Simulation summary

* trigonal CoNi₂ (P3̄m1, trigonal): LDA magnetic moment per atom 1.02 μ_B/atom
* rhombohedral Ni₂O₆TeV (R3, rhombohedral): PBE+U magnetic moment per atom 0.10 μ_B/atom
* orthorhombic NbO₈SnTi₂ (Imm2, orthorhombic): GGA-PBEsol magnetic moment per atom 0.00 μ_B/atom
* triclinic F₁₁Hf₂KMn (P1̄, triclinic): r²SCAN magnetic moment per atom 0.33 μ_B/atom
* orthorhombic CoFe₇ (Pmmm, orthorhombic): vdW-DF-C09 (remark: doubtful) magnetic moment per atom 0.35 μ_B/atom
* cubic CErRh₃ (Pm3̄m, cubic): LDA+U magnetic moment per atom 0.60 μ_B/atom
* BaNi2Si2O8 (P-3m1): PBE+U magnetic moment per atom 0.00 μ_B/atom
* AlGaMnS₄, free-standing 2D crystal, uniaxial strain εyy = +1.5%, y in-plane and ⊥ shortest lattice vector: GGA-PBEsol magnetic moment per atom 0.64 μ_B/atom
* trigonal CrHfSb₂ (P3̄m1, trigonal): r²SCAN (remark: not the ground state) magnetic moment per atom 0.77 μ_B/atom
* Fe5Pt3 (Im-3m), on the lattice of Fe5Co3: GGA-PBEsol magnetic moment per atom 1.80 μ_B/atom
* Sr3Ru2O7 (I4/mmm), -2.25% biaxial strain in the (100) plane: LDA magnetic moment per atom 0.19 μ_B/atom
* monoclinic Co₂Ni₂Sn₁₁Zn (P2/m, monoclinic): GGA-PBE magnetic moment per atom 0.00 μ_B/atom